Simulation summary

At the DFT (r2SCAN) level, a Zn atom (bonded to 5 O; 3.69 Å from the defect) at interstitial H (charge -1; as H on metal; nearest metals In at 1.9 Å, Ga at 2.0 Å, Zn at 2.6 Å, Ga at 3.1 Å and Zn at 3.4 Å) in InGaZnO4 in the amorphous state (remark: not checked against measurements; a learned potential made the glass; usually not the lowest form at this charge; without the cell's charged background, about 0.2 eV higher per unit of positive charge; with the core hole its sign may differ) shows a Zn 1s binding energy shift in the initial-state approximation, relative to the Zn mean in the pristine film of 0.01 eV and a Zn 1s binding energy shift in the initial-state approximation, relative to the same atom without the defect of -0.07 eV.